Simulation summary

Q: What does r2SCAN + spin-orbit coupling give for RuAsTe [P2_1]?
A: The hole-band spin splitting is 0.00 meV, the valence-band spin-splitting coefficient α is 0.09 eV Å and the conduction-electron spin splitting is 0.00 meV.

Q: What does r2SCAN + spin-orbit coupling give for Ag3SbF8 [C222]?
A: The hole-band spin splitting is 15 meV and the conduction-electron spin splitting is 0.00 meV.

Q: What does r2SCAN + spin-orbit coupling give for Li2Na3I3Br2 [I4/mmm]?
A: The hole-band spin splitting is 0.00 meV, the valence-band spin-splitting coefficient α is 0.00 eV Å, the conduction-electron spin splitting is 0.00 meV and the SOC-induced spin-splitting parameter α (conduction band) is 0.00 eV Å.

Q: What does r2SCAN + spin-orbit coupling give for GaInAg2O4 [P-3m1]?
A: The hole-band spin splitting is 0.00 meV, the valence-band spin-splitting coefficient α is 0.00 eV Å, the conduction-electron spin splitting is 0.00 meV and the SOC-induced spin-splitting parameter α (conduction band) is 0.00 eV Å.

Q: What does r2SCAN + spin-orbit coupling give for HgTl2SiSe4 [I-42m]?
A: The hole-band spin splitting is 0.00 meV, the conduction-electron spin splitting is 0.00 meV and the SOC-induced spin-splitting parameter α (conduction band) is 0.09 eV Å.

Task: estimate the r2SCAN + spin-orbit coupling result for tychite (Na6Mg2C4O16S).
Answer: hole-band spin splitting 0.00 meV, valence-band spin-splitting coefficient α 0.00 eV Å, conduction-electron spin splitting 0.00 meV and SOC-induced spin-splitting parameter α (conduction band) 0.00 eV Å

Q: What does r2SCAN + spin-orbit coupling give for InRbOSe [Pmc2_1]?
A: The hole-band spin splitting is 12 meV, the valence-band spin-splitting coefficient α is 0.10 eV Å, the conduction-electron spin splitting is 0.00 meV and the SOC-induced spin-splitting parameter α (conduction band) is 0.10 eV Å.

Q: What does r2SCAN + spin-orbit coupling give for PaRbCs2Se4 [P2/m]?
A: The hole-band spin splitting is 0.00 meV, the valence-band spin-splitting coefficient α is 0.00 eV Å, the conduction-electron spin splitting is 0.00 meV and the SOC-induced spin-splitting parameter α (conduction band) is 0.00 eV Å.

Task: estimate the r2SCAN + spin-orbit coupling result for CsYMo2O8 [P2/c].
Answer: hole-band spin splitting 0.00 meV, valence-band spin-splitting coefficient α 0.00 eV Å, conduction-electron spin splitting 0.00 meV and SOC-induced spin-splitting parameter α (conduction band) 0.00 eV Å

Q: What does r2SCAN + spin-orbit coupling give for MoCeBaN4 [P2_1/m]?
A: The hole-band spin splitting is 0.00 meV, the valence-band spin-splitting coefficient α is 0.00 eV Å, the conduction-electron spin splitting is 0.00 meV and the SOC-induced spin-splitting parameter α (conduction band) is 0.00 eV Å.

Q: What does r2SCAN + spin-orbit coupling give for rubidium difluorophosphate [Pnma]?
A: The hole-band spin splitting is 0.00 meV, the valence-band spin-splitting coefficient α is 0.00 eV Å, the conduction-electron spin splitting is 0.00 meV and the SOC-induced spin-splitting parameter α (conduction band) is 0.00 eV Å.

Q: What does r2SCAN + spin-orbit coupling give for metatelluric acid [Pc]?
A: The hole-band spin splitting is 0.00 meV and the conduction-electron spin splitting is 0.00 meV.

Task: estimate the r2SCAN + spin-orbit coupling result for potassium tetraamidozincate [P2_1/c].
Answer: hole-band spin splitting 0.00 meV, valence-band spin-splitting coefficient α 0.00 eV Å, conduction-electron spin splitting 0.00 meV and SOC-induced spin-splitting parameter α (conduction band) 0.00 eV Å

Task: estimate the r2SCAN + spin-orbit coupling result for GaOF [Pmmn].
Answer: hole-band spin splitting 0.00 meV, valence-band spin-splitting coefficient α 0.00 eV Å, conduction-electron spin splitting 0.00 meV and SOC-induced spin-splitting parameter α (conduction band) 0.00 eV Å

Task: estimate the r2SCAN + spin-orbit coupling result for bismuth triazide [P-1].
Answer: hole-band spin splitting 0.00 meV, valence-band spin-splitting coefficient α 0.00 eV Å, conduction-electron spin splitting 0.00 meV and SOC-induced spin-splitting parameter α (conduction band) 0.00 eV Å

Q: What does r2SCAN + spin-orbit coupling give for SnON [C2/m]?
A: The hole-band spin splitting is 0.00 meV, the valence-band spin-splitting coefficient α is 0.00 eV Å, the conduction-electron spin splitting is 0.00 meV and the SOC-induced spin-splitting parameter α (conduction band) is 0.00 eV Å.

Q: What does r2SCAN + spin-orbit coupling give for ZnRb2PH [P2_1/m]?
A: The hole-band spin splitting is 0.00 meV, the valence-band spin-splitting coefficient α is 0.00 eV Å, the conduction-electron spin splitting is 0.00 meV and the SOC-induced spin-splitting parameter α (conduction band) is 0.00 eV Å.

Task: estimate the r2SCAN + spin-orbit coupling result for CaB9N [R-3m].
Answer: hole-band spin splitting 0.00 meV, valence-band spin-splitting coefficient α 0.00 eV Å, conduction-electron spin splitting 0.00 meV and SOC-induced spin-splitting parameter α (conduction band) 0.00 eV Å

Task: estimate the r2SCAN + spin-orbit coupling result for C8H15ClFNO4 [P-1].
Answer: hole-band spin splitting 0.00 meV, valence-band spin-splitting coefficient α 0.00 eV Å, conduction-electron spin splitting 0.00 meV and SOC-induced spin-splitting parameter α (conduction band) 0.00 eV Å

Task: estimate the r2SCAN + spin-orbit coupling result for C32H36N8O2Tl2 [P-1].
Answer: hole-band spin splitting 0.00 meV, valence-band spin-splitting coefficient α 0.00 eV Å, conduction-electron spin splitting 0.00 meV and SOC-induced spin-splitting parameter α (conduction band) 0.00 eV Å

Task: estimate the r2SCAN + spin-orbit coupling result for Pd2V2O7 [C2/c].
Answer: hole-band spin splitting 0.00 meV, valence-band spin-splitting coefficient α 0.00 eV Å, conduction-electron spin splitting 0.00 meV and SOC-induced spin-splitting parameter α (conduction band) 0.00 eV Å

Q: What does r2SCAN + spin-orbit coupling give for Cu2C5NH4SCl [Pc]?
A: The hole-band spin splitting is 12 meV and the conduction-electron spin splitting is 0.00 meV.

Task: estimate the r2SCAN + spin-orbit coupling result for ZrGa5Y3O14 [P321].
Answer: hole-band spin splitting 3 meV and conduction-electron spin splitting 0.00 meV

Task: estimate the r2SCAN + spin-orbit coupling result for BiRbH2F8 [P-1].
Answer: hole-band spin splitting 0.00 meV, valence-band spin-splitting coefficient α 0.00 eV Å, conduction-electron spin splitting 0.00 meV and SOC-induced spin-splitting parameter α (conduction band) 0.00 eV Å

Q: What does r2SCAN + spin-orbit coupling give for zirconia [P4_2/nmc]?
A: The hole-band spin splitting is 0.00 meV, the valence-band spin-splitting coefficient α is 0.00 eV Å, the conduction-electron spin splitting is 0.00 meV and the SOC-induced spin-splitting parameter α (conduction band) is 0.00 eV Å.

Q: What does r2SCAN + spin-orbit coupling give for WTl4O5 [I4/m]?
A: The hole-band spin splitting is 0.00 meV, the valence-band spin-splitting coefficient α is 0.00 eV Å, the conduction-electron spin splitting is 0.00 meV and the SOC-induced spin-splitting parameter α (conduction band) is 0.00 eV Å.

Task: estimate the r2SCAN + spin-orbit coupling result for Ba4In6O13 [Iba2].
Answer: hole-band spin splitting 0.00 meV and conduction-electron spin splitting 0.00 meV

Task: estimate the r2SCAN + spin-orbit coupling result for C15H10Cl2O2 [P-1].
Answer: hole-band spin splitting 0.00 meV, valence-band spin-splitting coefficient α 0.00 eV Å, conduction-electron spin splitting 0.00 meV and SOC-induced spin-splitting parameter α (conduction band) 0.00 eV Å

Task: estimate the r2SCAN + spin-orbit coupling result for beta-strontium cyanamide [R-3m].
Answer: hole-band spin splitting 0.00 meV, valence-band spin-splitting coefficient α 0.00 eV Å, conduction-electron spin splitting 0.00 meV and SOC-induced spin-splitting parameter α (conduction band) 0.00 eV Å

Q: What does r2SCAN + spin-orbit coupling give for NbNaS6 [Cc]?
A: The hole-band spin splitting is 2 meV and the conduction-electron spin splitting is 7 meV.

Task: estimate the r2SCAN + spin-orbit coupling result for RbPbVS4 [P21/m].
Answer: hole-band spin splitting 0.00 meV, valence-band spin-splitting coefficient α 0.00 eV Å, conduction-electron spin splitting 0.00 meV and SOC-induced spin-splitting parameter α (conduction band) 0.00 eV Å

Q: What does r2SCAN + spin-orbit coupling give for Al3AgCs2F12 [R-3m]?
A: The hole-band spin splitting is 0.00 meV, the valence-band spin-splitting coefficient α is 0.00 eV Å, the conduction-electron spin splitting is 0.00 meV and the SOC-induced spin-splitting parameter α (conduction band) is 0.00 eV Å.